Computed values

DFT (r2SCAN) gives Al₄Cu₃Rh (space group P4/mmm, no. 123) an atomic volume of 13.0 Å³/atom.
r2SCAN+rVV10 shifted to the HSE06 gap gives Ca₆P₃N (space group R-3, no. 148) a RI (long-wavelength limit) of 2.49, a high-frequency dielectric constant of 6.21, a refractive index at 589 nm of 2.87, a static electronic birefringence of 0.013, a 589 nm birefringence of 0.028 and an E_onset (direct absorption, α = 1/μm) of 2.30 eV.
DFT (r2SCAN) predicts that Zn₂Zr₅Sb (space group I4/mcm, no. 140) has a calculated band gap in the presence of spin-orbit coupling of 0.00 eV.
r2SCAN+U shifted to the HSE06 gap gives WMn₃O₆ (space group R3, no. 146) an E_onset (direct absorption, α = 1/μm) of 3.15 eV, a calculated absorption onset relative to the band gap of 0.10 eV, an E_onset (direct absorption, α = 10/μm) of 3.33 eV, an optical absorption coefficient for vertical transitions at a wavelength of 589 nm of 0.00 per μm and a maximum theoretical PV efficiency for a 0.5-micrometer-thick absorber (direct absorption only) of 3.0 %.
r2SCAN+rVV10 gives HgBi2 (space group I4/mmm) a density of states at the Fermi energy including spin-orbit interaction of 0.45 per eV per atom.
DFT (r2SCAN) predicts that CoNi3 (space group I4/mmm) has a reflectance (λ = 450 nm) of 67 %, a reflectance (λ = 550 nm) of 67 %, a reflectance (λ = 633 nm) of 67 % and a reflectance (λ = 650 nm) of 67 %.
DFT (r2SCAN) predicts that Au₂AgCuSc₄ (space group R-3m, no. 166) has an elastic stiffness constant C11 of 167 GPa, an elastic stiffness constant C12 of 79.5 GPa, an elastic stiffness constant C13 of 68.4 GPa, an elastic stiffness constant C33 of 177 GPa, an elastic stiffness constant C44 of 36.4 GPa and an elastic stiffness constant C14 of -11.2 GPa.
r2SCAN+rVV10 gives C₁₃H₁₃F₂NO₅ (space group P-1, no. 2) an atomic volume of 8.9 Å³/atom.
r2SCAN with spin–orbit coupling predicts that Tl2UZrO6 (space group Fm-3m) has an energy separation of the spin-split valence bands of 0.00 meV, a spin-splitting coefficient αVB of 0.00 eV Å, a conduction-band spin splitting Δc of 0.00 meV and a spin-splitting parameter α of the conduction band of 0.00 eV Å.
hybrid DFT (HSE06) gives RbGaUBr6 (space group P-31c) a calculated smallest direct gap of 2.65 eV.
r2SCAN+rVV10 predicts that GdRaCl₅ (space group C2/c, no. 15) has a formation energy relative to the convex hull of 0.0 meV/atom, a cohesive energy of 4.62 eV atom⁻¹, a density ρ of 5.02 g/cm3 and a ΔHf (incl. SOC) of -2.833 eV atom⁻¹.
r2SCAN+rVV10 predicts that Ce₃Rb₄SbSe₈ (space group R-3m, no. 166) has a formation energy relative to the convex hull of 14 meV/atom, a cohesive energy of 4.25 eV atom⁻¹, a density ρ of 4.87 g/cm3 and a ΔHf (incl. SOC) of -1.700 eV atom⁻¹.
DFT (r2SCAN) gives Sc₅SbSe₄ (space group Immm, no. 71) a Sc 3d PDOS at EF (states/eV/Sc atom) of 0.99, a Sb 5s PDOS at EF (states/eV/Sb atom) of 0.006, a Sb 5p PDOS at EF (states/eV/Sb atom) of 0.10 and a Se 4p PDOS at EF (states/eV/Se atom) of 0.064.
In experiments on InPO4 (orthorhombic, Cmcm), the band gap is 4.5 eV. hybrid DFT (HSE06) gives InPO4 (space group I-4) a calculated Eg of 5.30 eV.
r2SCAN+rVV10 shifted to the HSE06 gap predicts that Cs3AsCl6 (space group P21/c) has a RI (long-wavelength limit) of 1.81, a high-frequency dielectric constant of 3.27, a refractive index at 589 nm of 1.86, a static electronic birefringence of 0.013, a 589 nm birefringence of 0.015 and a V-number of 20.
DFT (r2SCAN) predicts that BaRuTaO6 (space group P312) has a bulk/shear modulus ratio of 2.56, a longitudinal acoustic velocity of 4.92 km/s, a S-wave velocity VS of 2.49 km/s, a Debye-averaged speed of sound of 2.79 km/s, a ΘD of 334 K and a theoretical minimum κL of 0.89 W m-1 K-1.
r2SCAN+rVV10 gives silver dinitrate (space group C2/c, no. 15) a number of electrons in occupied 4d states per Ag atom of 9.5, a mean energy of the filled silver 4d states measured from the valence band edge of -2.86 eV, a number of electrons in occupied 2p states per N atom of 1.8, a mean energy of the filled nitrogen 2p states measured from the valence band edge of -8.51 eV, a number of electrons in occupied 2p states per O atom of 4.4 and a mean energy of the filled oxygen 2p states measured from the valence band edge of -4.02 eV.
DFT (r2SCAN) predicts that Mn₆WV₅ (space group Cmmm, no. 65) has a DOS at the Fermi level of 0.68 per eV per atom.
r2SCAN+rVV10 gives La₃SbAs (space group Pnma, no. 62) a La spin moment magnitude (with SOC) of 0.12 μB.
DFT (r2SCAN) predicts that RhMgLa (space group Pnma, no. 62) has a reflectance (λ = 450 nm) of 54 %, a reflectance (λ = 550 nm) of 54 %, a reflectance (λ = 633 nm) of 52 % and a reflectance (λ = 650 nm) of 52 %.
DFT (r2SCAN) gives IrFeNb₁₄ (space group P4/mmm, no. 123) a number of electrons in occupied 4d states per Nb atom of 4.2, a niobium 4d band centre (filled states only, Fermi level at zero) of -1.83 eV, a number of electrons in occupied 3d states per Fe atom of 6.7, an iron 3d band centre (filled states only, Fermi level at zero) of -2.21 eV, a number of electrons in occupied 5d states per Ir atom of 7.8 and an iridium 5d band centre (filled states only, Fermi level at zero) of -3.49 eV.
r2SCAN+U predicts that CaMn3O6 (space group P21/c) has a closest Mn–O contact distance of 1.83 Å and a closest Ca–O contact distance of 2.24 Å.
r2SCAN+rVV10 predicts that ordered SnBr₀.₅Cl₁.₅ (space group C2/m, no. 12) has an enthalpy of formation of -1.07 eV atom⁻¹.
DFT (r2SCAN) gives Au₅CaBaSi₂ (space group P4/mmm, no. 123) a reflectance (λ = 450 nm) of 42 %, a reflectance (λ = 550 nm) of 50 %, a reflectance (λ = 633 nm) of 56 % and a reflectance (λ = 650 nm) of 56 %.